DFT results

Crystal  Symmetry  Functional  Bulk modulus [GPa]
BaSrLa<sub>2</sub>CoTe<sub>2</sub>O<sub>12</sub>  R3  MACE-MPA-0 (machine-learned potential)  96
Sc<sub>3</sub>RuGa<sub>2</sub>Al<sub>3</sub>  P-62m  MACE-MPA-0 (machine-learned potential)  89
aluminum monoselenide  R-3m  HSE06+D3(BJ)  36
half-Heusler TiIrAs  -  DFT (PBEsol)  187